DFT results

| Formula | Symmetry | System | Method | Remark | Energy of substitution [eV] |
|---|---|---|---|---|---|
| cubic calcium metasilicate perovskite | - | Be_{Si}, 1 in 7 | DFT-PBEsol | - | 4.5 |
| β-molybdenum digermanide | I4/mmm, no. 139 | Pt_{Ge}, 1 in 18 | DFT-PBEsol | - | 1.3 |
| palladium bismuth sulfide (Pd3Bi2S2) | C2/m, no. 12 | Ni_{Pd} (site 2 of 3), 1 in 12 | DFT-HSE06 | - | 0.2 |
| intermetallic Na2Li2CaBi2 | R-3m, no. 166 | Si_{Bi}, 1 in 8 | DFT (LDA) | doubtful: it includes the strain energy of another functional's geometry | 1.9 |
| HfAuIn | F-43m | Cd substituting for Au, 1 in 16 | DFT-r2SCAN | doubtful | 2.3 |
| hexagonal tricobalt nitride | - | O_{N}, 1 in 6 | DFT-r2SCAN | doubtful | -1.2 |
| intermetallic ZrCuAl2 | C2/m, no. 12 | Ti_{Zr} (16-fold site), 1 in 9 | DFT-PBEsol | - | 0.6 |
| 1T-hafnium ditelluride | P-3m1, no. 164 | Mg_{Hf}, 1 in 9 | rVV10 | - | 1.2 |
| scrutinyite-type tin dioxide | - | P_{O}, 1 in 16 | r2SCAN+D3(BJ) | - | 6.5 |
| hexagonal perovskite Ba5Ta4O15 | - | P_{O} (site 1 of 3), 1 in 15 | MACE-MPA-0 (machine-learned potential) | - | 5.8 |
| intermetallic Ba2In7Al | C222, no. 21 | Pb_{In} (site 1 of 5), 1 in 21 | DFT-PBEsol | - | 0.3 |
| BaBiO3 | P-1 | Se substituting for Bi (site 2 of 2), 1 in 6 | DFT (LDA) | doubtful: it includes the strain energy of another functional's geometry | 1.1 |